| Crystal | Space group | Case | Theory | Remark | Result |
|---|---|---|---|---|---|
| Co3Pt | I4/mmm | (100) surface, 3.6 Å film | PBEsol | - | net magnetic moment 1.53 μB per atom |
| BiInSb2Se6 | Cm | sheet, 2 layers | rVV10 | doubtful | hole mass (harmonic mean over directions) 0.779 m_e |
| BaAgGaGe2 | I-4m2 | substitutional lead on the gallium site, 1 in 5 | r²SCAN | - | substitution energy 0.53 eV |
| ordered ZnSn0.5Si0.5As2 | I-42m | (100) surface plane, 8.5 Å film | r²SCAN | - | electron affinity 4.84 eV |
| LiZnCl3 | Cmc21 | sheet, 3 layers | HSE03 | - | electron affinity 2.80 eV |
| LiFePb2O6 | R3 | neutral lithium on the lead site (site 1 of 2), 40-atom cell | AM05 | doubtful: the result may owe much to the strain of another method's geometry | density of states within about 0.4 eV of the Fermi level 0.290 states/eV per atom; spin polarisation near the Fermi level -79.59 %; net spin moment of the cell 7.284 μB; largest spin moment on one atom 1.737 μB |
| ordered Cd0.8Hg0.2S0.6Se0.4 | Imm2 | - | Stillinger-Weber (force field) | without LO-TO splitting | highest zone-center phonon frequency 360 cm⁻¹ |
| rock-salt SnSe | - | substitutional manganese on the tin site, 1 in 16 | N12 | - | net spin moment of the cell 5 μB; largest spin moment on one atom 4.106 μB |
| LaYAl2 | P4/mmm | (110) surface plane, 15.5 Å film | r²SCAN | - | work function 2.98 eV |
| InGa6As6Sb | Cm | substitutional silicon on the gallium site (site 5 of 6), 1 in 18 | SevenNet-l3i5 (machine-learned potential) | - | substitution energy 0.84 eV |
| Co6LiZnGa4 | I4/mmm | - | r²SCAN+rVV10 | - | volume 11.2 Å³ per atom |
| PdZn3 | Pm-3m | - | r²SCAN | - | density of states within about 0.2 eV of the Fermi level 0.272 states/eV per atom; mean Fermi velocity 12.29 10⁵ m/s |
| Ge6SnSe8 | - | As substituting for Se (site 4 of 4) in a sheet, 1 in 16 | PBEsol | - | net spin moment of the cell 1 μB; largest spin moment on one atom 0.137 μB |
| ordered Hf0.75Zr0.25S1.75Te0.25 | P3m1 | substitutional bismuth on the zirconium site, 1 in 4 | rVV10 | - | density of states within about 0.4 eV of the Fermi level 0.181 states/eV per atom |
| YPt2Sn | P63/mmc | - | SevenNet-l3i5 (machine-learned potential) | - | formation energy -1.01 eV per atom |
| ordered AlTa0.5Nb0.5O4 | Cm | substitutional phosphorus on the oxygen site (site 6 of 8), 12.5% P | PBEsol | - | net spin moment of the cell 1 μB; largest spin moment on one atom 0.313 μB |
| Ta2VO6 | P42/mnm | S substituting for O (site 2 of 2), 1 in 24 | r²SCAN | not the ground state | net spin moment of the cell 12 μB; largest spin moment on one atom 2.263 μB |
| Sr2RuH6 | Fm-3m | - | LDA | - | formation energy -0.75 eV per atom |
| Mn2CoAl | F-43m | substitutional silver on the manganese site (next to 4 Al and 4 Mn), 12.5% Ag | r²SCAN | - | net spin moment of the cell 30 μB; largest spin moment on one atom 3.697 μB |
| SrI2-type EuI2 | - | (001) surface plane, 8.1 Å film | PBEsol | - | largest spin moment on one atom 6.939 μB |
| LaPdGa2Si | Imm2 | - | HSE06 | - | calculated band gap 0.00 eV |
| MoRhP | Pnma | (010) surface plane, 3.9 Å film | r²SCAN | - | surface energy 2.25 J/m² |
| HfTi5In6 | Immm | neutral indium monovacancy (next to 2 Hf, 4 In and 6 Ti), 36-atom cell, from the pure elements | SevenNet-0 (machine-learned potential) | - | formation energy 1.79 eV |
| Sr2CuGa | R3m | Na substituting for Sr (site 1 of 2), 1 in 14 | PBEsol | - | density of states within about 0.4 eV of the Fermi level 0.771 states/eV per atom |
| zinc-blende ZnTe | - | substitutional platinum on the zinc site, 1 in 16 | WC | doubtful: the moment doesn't fit the electron count, so bands are partly filled on this k-mesh | net spin moment of the cell 0.885 μB; largest spin moment on one atom 0.334 μB |
| CaCuAl | Pnma | (100) surface, 14.0 Å film | WC | - | work function 3.47 eV |
| TiIrCo4 | F-43m | - | PBEsol+DMFT | - | largest lasting moment of a d shell in the paramagnet 0.657 μB; largest instantaneous moment of a d shell 1.604 μB; mass enhancement of the quasiparticles 1.870 |
| Ge5Te6 | C2/m | (110) surface plane, 5.8 Å film | r²SCAN | - | mean distance to the nearest neighbour 2.725 Å; distance between the film's outermost nuclei 4.847 Å; shortest distance between two atoms 2.681 Å |
| h-Fe3O4 | Cmcm | substitutional molybdenum on the iron site (site 1 of 2), 1 in 18 | HSE06 | not the ground state; doubtful | net spin moment of the cell 76 μB; largest spin moment on one atom 4.144 μB |
| TiCoAl | P63/mmc | (10-10) surface plane, 3.6 Å film | PBEsol | - | work function 3.12 eV |
| Y2PtTe | R3m | - | HSE06 | doubtful: it includes the strain energy of another functional's geometry | formation energy -1.46 eV per atom |
| Ti2NiAl3 | - | (10-10) film, about 9 Å thick (on the ordered crystal's own axes), with Si for the outermost Al | HSE06 | - | calculated band gap 0.00 eV |